Calculated properties

Within DFT (r2SCAN), an O atom (bonded to 2 In and 1 Ga; 3.48 Å from the defect) at interstitial H (charge -1; as H on metal; nearest metals Ga at 1.5 Å, Zn at 2.3 Å, Ga at 2.5 Å, Ga at 2.9 Å and Zn at 3.0 Å) in InGaZnO₄ in the amorphous phase (remark: such values missed their lab check; a learned potential made the glass; the structure isn't a minimum in HSE06; usually not the lowest form at this charge) is found to have a nuclear quadrupole coupling constant C_Q of ¹⁷O of 1.79 MHz and a quadrupole asymmetry parameter η of 0.39.
Within HSE06 on r²SCAN geometries, an O atom (bonded to 2 In and 2 Zn at 1.96 to 2.22 Å) in a-In–Ga–Zn–O with cation ratio In:Ga:Zn = 3:1:2 (pristine structure from quench run 4) (remark: such values missed their lab check; a learned potential made the glass) is found to have a nuclear quadrupole coupling constant C_Q of ¹⁷O of -1.34 MHz.
An O atom (bonded to 1 In and 2 Ga; 3.67 Å from the defect) at interstitial H (charge -1; as a hydroxyl; nearest metals Ga at 2.4 Å, Zn at 2.7 Å, Ga at 2.8 Å, Zn at 2.8 Å and Zn at 3.0 Å) in a-In–Ga–Zn–O with cation ratio In:Ga:Zn = 3:1:1 was studied in LAK on r²SCAN geometries (remark: such values missed their lab check; a learned potential made the glass; it may ionize in a larger cell; metals trap two of the electrons, and in HSE06 such forms are almost never as stable as charge +1; includes a lasting rearrangement of the glass), where its nuclear quadrupole coupling constant C_Q of ¹⁷O equals 4.90 MHz.
An O atom (bonded to 1 In and 2 Ga; 3.03 Å from the defect) at an O vacancy holding one H (charge +1; as H on metal; the missing O was bonded to 3 In and 1 Ga; nearest metals Ga at 2.1 Å, In at 2.2 Å, In at 2.3 Å, In at 2.6 Å and Zn at 3.6 Å) in amorphous In-Ga-Zn oxide (In:Ga:Zn = 3:2:1) was studied in DFT (r2SCAN) (remark: such values missed their lab check; a learned potential made the glass), where its nuclear quadrupole coupling constant C_Q of ¹⁷O equals 6.22 MHz and its quadrupole asymmetry parameter η equals 0.67.
Within DFT (r2SCAN), an O atom (bonded to 1 Ga and 3 Zn; 3.14 Å from the defect) at an O vacancy (charge 0; the missing O was bonded to 3 Ga; nearest metals Ga at 1.5 Å, Ga at 1.7 Å, Ga at 2.7 Å, Zn at 3.1 Å and Zn at 3.2 Å) in amorphous gallium-zinc oxide (1:1 Ga:Zn) (remark: such values missed their lab check; a learned potential made the glass) is found to have a nuclear quadrupole coupling constant C_Q of ¹⁷O of 2.16 MHz and a quadrupole asymmetry parameter η of 0.87.
An O atom (bonded to 2 In and 1 Zn; 3.48 Å from the defect) at an O vacancy (charge +2; the missing O was bonded to 2 In and 2 Zn; nearest metals In at 2.4 Å, Zn at 2.7 Å, In at 2.8 Å, Zn at 3.2 Å and In at 3.6 Å) in amorphous In-Ga-Zn oxide (In:Ga:Zn = 2:1:2) was studied in LAK on r²SCAN geometries (remark: such values missed their lab check; a learned potential made the glass; includes a lasting rearrangement of the glass), where its nuclear quadrupole coupling constant C_Q of ¹⁷O equals -4.12 MHz.
Within DFT (r2SCAN), an O atom (bonded to 3 In and 1 Zn; 3.20 Å from the defect) at interstitial H (charge -1; as a hydroxyl; nearest metals Zn at 2.2 Å, In at 2.6 Å, Zn at 2.9 Å, In at 3.1 Å and In at 3.1 Å) in amorphous indium-zinc oxide (2:1 In:Zn) (remark: such values missed their lab check; a learned potential made the glass; the structure isn't a minimum in HSE06; it may ionize in a larger cell; metals trap two of the electrons, and in HSE06 such forms are almost never as stable as charge +1; includes a lasting rearrangement of the glass) is found to have a nuclear quadrupole coupling constant C_Q of ¹⁷O of -2.76 MHz and a quadrupole asymmetry parameter η of 0.87.
Within HSE06 on r²SCAN geometries, an O atom (bonded to 2 In and 2 Zn; 3.46 Å from the defect) at interstitial H (charge -1; as a hydroxyl; nearest metals Zn at 2.0 Å, Zn at 2.2 Å, Zn at 2.6 Å, In at 2.6 Å and Zn at 2.7 Å) in amorphous indium-zinc oxide (1:3 In:Zn) (remark: such values missed their lab check; a learned potential made the glass; it may ionize in a larger cell; metals trap two of the electrons, and in HSE06 such forms are almost never as stable as charge +1) is found to have a nuclear quadrupole coupling constant C_Q of ¹⁷O of 1.21 MHz.
Within HSE06 on r²SCAN geometries, an O atom (bonded to 1 In, 1 Ga and 2 Zn at 1.84 to 2.62 Å) in amorphous In-Ga-Zn oxide (In:Ga:Zn = 1:3:2) (defect-free, quenched sample 5) (remark: such values missed their lab check; a learned potential made the glass) is found to have a nuclear quadrupole coupling constant C_Q of ¹⁷O of -2.98 MHz.
An O atom (bonded to 3 In and 1 Zn; 3.82 Å from the defect) at interstitial H (charge +1; as a hydroxyl; nearest metals Zn at 2.2 Å, Zn at 2.3 Å, In at 2.7 Å, In at 2.7 Å and In at 2.8 Å) in amorphous In-Ga-Zn oxide (In:Ga:Zn = 4:1:1) was studied in HSE06 on r²SCAN geometries (remark: such values missed their lab check; a learned potential made the glass; includes a lasting rearrangement of the glass), where its nuclear quadrupole coupling constant C_Q of ¹⁷O equals 4.08 MHz.
Within HSE06 on r²SCAN geometries, an O atom (bonded to 2 In, 1 Ga and 1 Zn at 1.91 to 2.27 Å) in amorphous In-Ga-Zn oxide (In:Ga:Zn = 2:1:3) (defect-free, quenched sample 2) (remark: such values missed their lab check; a learned potential made the glass) is found to have a nuclear quadrupole coupling constant C_Q of ¹⁷O of 2.65 MHz.
An O atom (bonded to 1 In and 3 Zn at 1.98 to 2.10 Å) in a-In–Ga–Zn–O with cation ratio In:Ga:Zn = 1:1:2 (pristine structure from quench run 2) was studied in HSE06 on r²SCAN geometries (remark: such values missed their lab check; a learned potential made the glass), where its nuclear quadrupole coupling constant C_Q of ¹⁷O equals 4.26 MHz.
Within HSE06 on r²SCAN geometries, an O atom (bonded to 2 In, 1 Ga and 1 Zn at 1.90 to 2.41 Å) in amorphous In-Ga-Zn oxide (In:Ga:Zn = 2:1:1) (defect-free, quenched sample 2) (remark: such values missed their lab check; a learned potential made the glass) is found to have a nuclear quadrupole coupling constant C_Q of ¹⁷O of 3.14 MHz.
An O atom (bonded to 3 In and 1 Zn; 3.98 Å from the defect) at an O vacancy (charge 0; the missing O was bonded to 2 In and 2 Zn; nearest metals Zn at 1.6 Å, In at 2.0 Å, Zn at 2.1 Å, In at 2.3 Å and Zn at 3.4 Å) in amorphous indium-zinc oxide (1:1 In:Zn) was studied in DFT (r2SCAN) (remark: such values missed their lab check; a learned potential made the glass; it may ionize in a larger cell), where its nuclear quadrupole coupling constant C_Q of ¹⁷O equals -2.34 MHz and its quadrupole asymmetry parameter η equals 0.25.
An O atom (bonded to 4 Zn; 3.73 Å from the defect) at an O vacancy holding one H (charge -1; as H on metal; the missing O was bonded to 2 Ga and 1 Zn; nearest metals Zn at 1.6 Å, Ga at 1.8 Å, Zn at 3.0 Å, Ga at 3.2 Å and Zn at 3.3 Å) in amorphous gallium-zinc oxide (1:2 Ga:Zn) was studied in DFT (r2SCAN) (remark: such values missed their lab check; a learned potential made the glass; metals trap two of the electrons, and in HSE06 such forms are almost never as stable as charge +1), where its nuclear quadrupole coupling constant C_Q of ¹⁷O equals -1.89 MHz and its quadrupole asymmetry parameter η equals 0.23.